Simulation summary

monoclinic Bi2ZnTe4 [C2, #5]
functional: r²SCAN+D4
ρ: 6.97 g cm⁻³
formation energy ΔEcp relative to the most competing phases: 171 meV/atom

tetragonal Ba3In2O6 [I4/mmm, #139]
functional: r²SCAN
ρ: 6.41 g cm⁻³
formation energy ΔEcp relative to the most competing phases: -16 meV/atom
E_coh: 4.95 eV atom⁻¹

B2 ScCu
functional: GGA-PBEsol
ρ: 5.45 g cm⁻³
density of states at the Fermi level: 0.63 per eV per atom

La2GeF2 [P-3m1]
functional: r²SCAN
ρ: 5.74 g cm⁻³
formation energy ΔEcp relative to the most competing phases: 72 meV/atom
E_coh: 5.48 eV atom⁻¹

rhombohedral RbPb2IO6 [R3, #146]
functional: r²SCAN+rVV10
ρ: 7.58 g cm⁻³
formation energy ΔEcp relative to the most competing phases: 30 meV/atom
E_coh: 3.64 eV atom⁻¹

MgSn3Te4 [Pm-3m]
functional: r²SCAN
ρ: 5.98 g cm⁻³
E_coh: 2.99 eV atom⁻¹
density of states at the Fermi level: 0.01 per eV per atom

monoclinic IrPd6Pt9P2 [C2/m, #12]
functional: r²SCAN
ρ: 16.34 g cm⁻³
formation energy ΔEcp relative to the most competing phases: 48 meV/atom
E_coh: 5.16 eV atom⁻¹
density of states at the Fermi level: 0.92 per eV per atom

trigonal TiMoRe [P-3m1, #164]
functional: r²SCAN
ρ: 12.03 g cm⁻³
formation energy ΔEcp relative to the most competing phases: 61 meV/atom
E_coh: 6.26 eV atom⁻¹
density of states at the Fermi level: 0.51 per eV per atom